First-principles data

Crystal  Symmetry  Functional  Result
Fe₃Cu  #221  EAM (force field)  shear modulus (VRH average) 32.90 GPa; Hill Young's modulus EH 89.87 GPa; maximum zone-centre phonon frequency ω_max of the modelled cell 264.9 1/cm; enthalpy of mixing ΔH_mix with respect to pure Fm3̄m copper and Fm3̄m iron 6.669 meV/atom; VRH Poisson's ratio 0.366; longitudinal wave velocity of the polycrystalline aggregate 4.409 km s⁻¹
PbCdSSe  #156  PET-MAD-S 1.6 (machine-learned potential)  shear modulus (VRH average) 21.90 GPa; Hill Young's modulus EH 58.56 GPa; C11 89.48 GPa; C12 41.34 GPa; C13 40.29 GPa; C33 120.7 GPa
TiSnGe4O12  C2  rigid-ion Morse (force field)  shear modulus (VRH average) 58.99 GPa; Hill Young's modulus EH 150.5 GPa; maximum zone-centre phonon frequency ω_max of the modelled cell 1034 1/cm; E_mix (ref. TiGe₂O₆ and SnGe₂O₆, both C2/c) 1.583 meV/atom; VRH Poisson's ratio 0.276; longitudinal wave velocity of the polycrystalline aggregate 6.508 km s⁻¹
In₂Al₃P₄As  #44  PET-OMat-S (machine-learned potential)  shear modulus (VRH average) 38.65 GPa; Hill Young's modulus EH 97.85 GPa
RbKS3  Cmc21  MACE-MPA-0+D3(BJ) (machine-learned potential)  shear modulus (VRH average) 9.96 GPa; Hill Young's modulus EH 25.59 GPa; VRH Poisson's ratio 0.285; longitudinal wave velocity of the polycrystalline aggregate 3.594 km s⁻¹; transverse acoustic velocity vT in polycrystalline form 1.970 km s⁻¹; elastic-constant Debye temperature TD 213.9 K
Al₄AsP₃  #215  PET-MAD-S 1.6 (machine-learned potential)  shear modulus (VRH average) 45.08 GPa; Hill Young's modulus EH 113.0 GPa; maximum zone-centre phonon frequency ω_max of the modelled cell 421.3 1/cm; E_mix (ref. AlP and AlAs, both F4̄3m) 5.625 meV/atom; VRH Poisson's ratio 0.253; Vickers hardness (empirical model) 6.808 GPa
TaNbCN  #44  PET-MAD-S 1.6 (machine-learned potential)  shear modulus (VRH average) 157.1 GPa; Hill Young's modulus EH 392.1 GPa; VRH Poisson's ratio 0.247; longitudinal wave velocity of the polycrystalline aggregate 6.494 km s⁻¹; transverse acoustic velocity vT in polycrystalline form 3.761 km s⁻¹; elastic-constant Debye temperature TD 555.4 K
Ta₄RuNi  #97  MACE-MPA-0 (machine-learned potential)  shear modulus (VRH average) 63.63 GPa; Hill Young's modulus EH 174.8 GPa; C11 317.0 GPa; C12 209.8 GPa; C13 169.2 GPa; C33 343.4 GPa
SnS₂  #227  DFT-PBE  shear modulus (VRH average) 24.80 GPa; Hill Young's modulus EH 61.06 GPa; C11 60.21 GPa; C12 26.64 GPa; C44 32.22 GPa; VRH Poisson's ratio 0.231
Ag₃Pt  #221  PET-OMAD-S (machine-learned potential)  shear modulus (VRH average) 43.10 GPa; Hill Young's modulus EH 117.6 GPa; enthalpy of mixing ΔH_mix with respect to pure Fm3̄m platinum and Fm3̄m silver 22.27 meV/atom; VRH Poisson's ratio 0.364; longitudinal wave velocity of the polycrystalline aggregate 3.882 km s⁻¹; transverse acoustic velocity vT in polycrystalline form 1.793 km s⁻¹
Sr₇Ca  #225  DFT-PBE  shear modulus (VRH average) 6.14 GPa; Hill Young's modulus EH 15.85 GPa; C11 15.91 GPa; C12 10.99 GPa; C44 11.12 GPa; enthalpy of mixing ΔH_mix with respect to pure Fm3̄m strontium and Fm3̄m calcium 8.867 meV/atom
Pb₄SeS₃  #221  WC  shear modulus (VRH average) 32.78 GPa; Hill Young's modulus EH 83.16 GPa; E_mix (ref. PbS and PbSe, both Fm3̄m) 11.27 meV/atom; VRH Poisson's ratio 0.268; longitudinal wave velocity of the polycrystalline aggregate 3.660 km s⁻¹; transverse acoustic velocity vT in polycrystalline form 2.060 km s⁻¹
Zn2SeO  Cmmm  SevenNet-l3i5 (machine-learned potential)  shear modulus (VRH average) 21.76 GPa; Hill Young's modulus EH 59.19 GPa; maximum zone-centre phonon frequency ω_max of the modelled cell 452.6 1/cm; E_mix (ref. ZnO and ZnSe, both P42/mnm) 98.14 meV/atom; VRH Poisson's ratio 0.360; longitudinal wave velocity of the polycrystalline aggregate 4.396 km s⁻¹
Fe₂Pd₃Pt₃  #42  SevenNet-l3i5 (machine-learned potential)  shear modulus (VRH average) 47.68 GPa; Hill Young's modulus EH 133.3 GPa; maximum zone-centre phonon frequency ω_max of the modelled cell 220.7 1/cm; E_mix (ref. FePd₃ and FePt₃, both Pmmm) -16.79 meV/atom
K2Na3Cl5  I4/mmm  PET-OMAD-S (machine-learned potential)  shear modulus (VRH average) 11.67 GPa; Hill Young's modulus EH 29.51 GPa; C11 35.06 GPa; C12 19.24 GPa; C13 7.94 GPa; C33 47.56 GPa
Cd₃Zn₂Te₅  #44  PET-OMat-S (machine-learned potential)  shear modulus (VRH average) 16.32 GPa; Hill Young's modulus EH 42.69 GPa; VRH Poisson's ratio 0.308
YThNi₄B₄C₂  #65  SevenNet-0 (machine-learned potential)  shear modulus (VRH average) 55.90 GPa; Hill Young's modulus EH 153.3 GPa; maximum zone-centre phonon frequency ω_max of the modelled cell 1188 1/cm; E_mix (ref. ThNi₂B₂C and YNi₂B₂C, both I4/mmm) 9.589 meV/atom; VRH Poisson's ratio 0.371; longitudinal wave velocity of the polycrystalline aggregate 5.978 km s⁻¹
CuPt₃Al₁₂  #229  PET-OMat-S (machine-learned potential)  shear modulus (VRH average) 24.87 GPa; Hill Young's modulus EH 70.06 GPa; maximum zone-centre phonon frequency ω_max of the modelled cell 355.8 1/cm; E_mix (ref. CuAl₃ and PtAl₃, both Pm3̄m) 4.619 meV/atom; VRH Poisson's ratio 0.408; longitudinal wave velocity of the polycrystalline aggregate 4.897 km s⁻¹
Be₃Y₂As₄  #187  WC  shear modulus (VRH average) 33.77 GPa; Hill Young's modulus EH 87.54 GPa; C11 141.0 GPa; C12 64.68 GPa; C13 32.10 GPa; C33 115.3 GPa
Cs4SnPb3Cl12  Im-3m  MACE-MPA-0 (machine-learned potential)  shear modulus (VRH average) 10.23 GPa; Hill Young's modulus EH 26.63 GPa; maximum zone-centre phonon frequency ω_max of the modelled cell 264.1 1/cm; VRH Poisson's ratio 0.302; longitudinal wave velocity of the polycrystalline aggregate 3.096 km s⁻¹; transverse acoustic velocity vT in polycrystalline form 1.650 km s⁻¹
Cd2Hg5Te7  R3m  PET-OMat-S (machine-learned potential)  shear modulus (VRH average) 14.99 GPa; Hill Young's modulus EH 39.20 GPa; C11 58.26 GPa; C12 23.76 GPa; C13 19.88 GPa; C33 62.04 GPa
Cs₃RbF₄  #221  PET-MAD-S 1.6 (machine-learned potential)  shear modulus (VRH average) 11.95 GPa; Hill Young's modulus EH 30.94 GPa; maximum zone-centre phonon frequency ω_max of the modelled cell 153.8 1/cm; E_mix (ref. RbF and CsF, both Fm3̄m) 13.52 meV/atom; VRH Poisson's ratio 0.295; longitudinal wave velocity of the polycrystalline aggregate 3.039 km s⁻¹
Li₃Al₂GaO₆  #12  DFT-PBEsol  shear modulus (VRH average) 145.9 GPa; Hill Young's modulus EH 349.0 GPa; maximum zone-centre phonon frequency ω_max of the modelled cell 746.6 1/cm; E_mix (ref. LiGaO₂ and LiAlO₂, both P4/mmm) 3.930 meV/atom
Sn3Si4Ge7  Cm  MACE-MPA-0 (machine-learned potential)  shear modulus (VRH average) 28.39 GPa; Hill Young's modulus EH 73.81 GPa
Co₂CuAg  #187  EAM (force field)  shear modulus (VRH average) 44.57 GPa; Hill Young's modulus EH 121.0 GPa; C11 202.3 GPa; C12 124.3 GPa; C13 95.30 GPa; C33 240.3 GPa
Co₃Ni₂Cu  #164  PET-OMat-S (machine-learned potential)  shear modulus (VRH average) 87.26 GPa; Hill Young's modulus EH 224.6 GPa; C11 324.7 GPa; C12 114.3 GPa; C13 89.95 GPa; C33 345.1 GPa
SnSiGe₂O₈  #2  DFT-PBE  shear modulus (VRH average) 119.5 GPa; Hill Young's modulus EH 303.4 GPa; maximum zone-centre phonon frequency ω_max of the modelled cell 751.3 1/cm; VRH Poisson's ratio 0.270; longitudinal wave velocity of the polycrystalline aggregate 7.770 km s⁻¹; transverse acoustic velocity vT in polycrystalline form 4.361 km s⁻¹
Fe3Co  Immm  PET-OMat-S (machine-learned potential)  shear modulus (VRH average) 88.41 GPa; Hill Young's modulus EH 224.6 GPa; VRH Poisson's ratio 0.270; longitudinal wave velocity of the polycrystalline aggregate 5.870 km s⁻¹; transverse acoustic velocity vT in polycrystalline form 3.293 km s⁻¹; elastic-constant Debye temperature TD 482.9 K
TiIrO₄  #65  SevenNet-0 (machine-learned potential)  shear modulus (VRH average) 68.62 GPa; Hill Young's modulus EH 186.6 GPa
CoPt₂Ni  #47  MACE-MPA-0 (machine-learned potential)  shear modulus (VRH average) 97.01 GPa; Hill Young's modulus EH 255.2 GPa; VRH Poisson's ratio 0.315
Sn₂AuAg₄In₅  #8  PET-MAD-S 1.6 (machine-learned potential)  shear modulus (VRH average) 13.80 GPa; Hill Young's modulus EH 38.00 GPa; maximum zone-centre phonon frequency ω_max of the modelled cell 174.1 1/cm; VRH Poisson's ratio 0.377; longitudinal wave velocity of the polycrystalline aggregate 2.807 km s⁻¹; transverse acoustic velocity vT in polycrystalline form 1.247 km s⁻¹
MgZnSn₂O₆  #146  MACE-MPA-0 (machine-learned potential)  shear modulus (VRH average) 57.74 GPa; Hill Young's modulus EH 153.2 GPa; maximum zone-centre phonon frequency ω_max of the modelled cell 595.9 1/cm; E_mix (ref. ZnSnO₃ and MgSnO₃, both R3̄) -1.925 meV/atom